- Ba3Ca4H12BrCl (space group P-6, no. 174), Ca-site Na: r2SCAN, against HSE06's band edges donor ionisation energy (EC − ED) 1.95 eV, acceptor energy level EA measured from the top of the valence band 2.15 eV, ionization energy of the deepest defect level, measured from the nearer band edge 1.95 eV
- Ta5NbIr4Pt2Al4Sb2 (space group C222, no. 21): r2SCAN meta-GGA average volume per atom 18.7 Å³ per atom
- La2YGa (space group P4/mmm, no. 123): r2SCAN meta-GGA average volume per atom 28.8 Å³ per atom
- NbWB (space group Fmmm, no. 69), (011) face: r2SCAN meta-GGA WF 3.83 eV
- Zr3Ti2Si3 (space group P63/mcm): r2SCAN meta-GGA largest local moment 0.27 μ_B, magnetization 0.00 T, magnitude of the spin polarisation P at the Fermi energy 0.00 %, FM stabilisation energy against the most favourable competing order -5 meV per magnetic atom
- Ga2AlN3 (space group P-4m2, no. 115), (201) face: r2SCAN meta-GGA (remark: may be polar) surface energy 2.35 J/m^2
- CsBaRu2Ir2As4 (space group P-4m2, no. 115): r2SCAN meta-GGA formation energy -0.71 eV atom⁻¹
- MnFe2B3 (space group Cmcm, no. 63): r2SCAN meta-GGA shear modulus 182 GPa, modulus of elasticity 434 GPa
- PdSn (space group P6_3/mmc, no. 194), (20-21) face: r2SCAN meta-GGA WF 4.37 eV
- Sc5Pt9Si7 (space group P-6, no. 174), (12-31) face: r2SCAN meta-GGA surface energy 1.71 J/m^2
- Na2Ba4C12H7 (space group P-6m2): r2SCAN+rVV10 ρ 3.53 g cm⁻³, E_compound − E_competing phases 40 meV atom⁻¹, atomization energy per atom 5.08 eV atom⁻¹, N(EF) 0.19 per eV per atom
- Ta30N49 (space group Cm, no. 8): r2SCAN meta-GGA ρ 9.95 g cm⁻³, E_compound − E_competing phases 25 meV atom⁻¹, atomization energy per atom 7.24 eV atom⁻¹, N(EF) 0.10 per eV per atom
- Sc2S3 (space group Fddd, no. 70): r2SCAN meta-GGA incompressibility 62 GPa
- Bi2NiO6 (space group P4_2/mnm, no. 136): r2SCAN+U net magnetic moment μ 0.00 μ_B/atom
- VW12Pb (space group I4/mmm, no. 139): r2SCAN meta-GGA average volume per atom 16.7 Å³ per atom
- NbMoInB2 (space group Immm, no. 71): r2SCAN+rVV10 ρ 7.80 g cm⁻³, E_compound − E_competing phases 29 meV atom⁻¹, atomization energy per atom 6.14 eV atom⁻¹, N(EF) 0.36 per eV per atom
- Pd7Se4 (space group P2_12_12, no. 18): r2SCAN meta-GGA shear modulus 29 GPa, modulus of elasticity 81 GPa
- Y2Sc2O (space group P4/mmm): r2SCAN+rVV10 net magnetic moment μ 0.00 μ_B/atom
- HfNbO4 (space group I-4m2, no. 119): r2SCAN meta-GGA (remark: the magnetic order is undecided) largest local moment 0.41 μ_B, magnetization 0.00 T
- Ni4Zn3Ge (space group C2/m, no. 12): r2SCAN meta-GGA shear modulus 42 GPa, modulus of elasticity 115 GPa
- SrPd2As2 (space group I4/mmm, no. 139): DFT (PBEsol) incompressibility 93 GPa
- NaReN2 (space group P6_3/mmc, no. 194): r2SCAN meta-GGA average volume per atom 10.4 Å³ per atom
- Sc2Ni (space group Fd-3m, no. 227), compare: structure: DFT-LDA band gap calculated within the local density approximation 0.00 eV; vs measured: band gap 0 eV (fcc, a metal, no gap)
- Er4Rh3Pt9 (space group Pm-3m, no. 221): r2SCAN meta-GGA ρ 17.12 g cm⁻³, E_compound − E_competing phases 13 meV atom⁻¹, N(EF) 0.82 per eV per atom
- Tl4Sn3O12 (space group P-1): HSE06 hybrid DFT calculated VBM–CBM gap 1.20 eV
- ScMoN2 (space group Pnma, no. 62): revTPSS formation energy -1.28 eV atom⁻¹
- ZnB2O4 (space group I-42d, no. 122): r2SCAN+rVV10 ρ 3.95 g cm⁻³, atomization energy per atom 6.01 eV atom⁻¹; vs measured: ZnB2O4 (phase not stated): density 4.2 g/cm³ (single crystal)
- In2SeS2 (space group R-3m): r2SCAN+rVV10 calculated VBM–CBM gap 0.65 eV
- chalcopyrite MgSiP2 (space group I-42d, no. 122): r2SCAN meta-GGA ρ 2.28 g cm⁻³, E_compound − E_competing phases -77 meV atom⁻¹, atomization energy per atom 3.81 eV atom⁻¹; vs measured: density 2.296 g/cm³ (chalcopyrite, X-ray)
- TiRuBe2 (space group Fm-3m, no. 225): r2SCAN meta-GGA ρ 6.12 g cm⁻³, E_compound − E_competing phases 322 meV atom⁻¹, atomization energy per atom 4.96 eV atom⁻¹, N(EF) 0.66 per eV per atom
- CuBeGaSe3 (space group Cc, no. 9), (010) face, slab: large: the study of adsorption in HSE06+D4 (starting from r2SCAN+rVV10's structures) CO adsorption energy (HSE06+D4) -0.72 eV
- PbLu15W7TcO48 (space group P1, no. 1): r2SCANh average volume per atom 11.9 Å³ per atom